Task: estimate the r²SCAN result for K2AsS3 (C2/m).
Answer: ΔE$_{f}$ -0.94 eV atom⁻¹

Q: What does HSE06 give for SrLaO$_{2}$Br (Cmcm, orthorhombic)?
A: The theoretical VBM–CBM gap is 4.26 eV.

Task: estimate the rev-vdW-DF2 result for ordered MoTe$_{1.5}$Se$_{0.5}$ (P3m1, trigonal).
Answer: theoretical VBM–CBM gap 0.56 eV

Task: estimate the Eliashberg theory (on r2SCAN's linear response, with PBEsol's spin-orbit correction) result for IST (I4/mmm, tetragonal) (spin-orbit: if heavy).
Answer: T$_{c}$ (iso. Eliashberg, r2SCAN, incl. any SOC correction) 0.5 K, T$_{c}$ (anisotropic Eliashberg, r2SCAN, any SOC correction included) 0.5 K, electron-phonon coupling strength 0.47, logarithmic moment ω$_{log}$ of the Eliashberg spectral function at the r2SCAN level, after any spin-orbit correction 9.5 meV, linear specific heat coefficient γ$_{el}$ (r2SCAN, incl. any SOC correction) 5.87 mJ/(mol K²) and clean-limit λ$_{L}$ (r2SCAN, SOC-corrected where applicable) 42 nm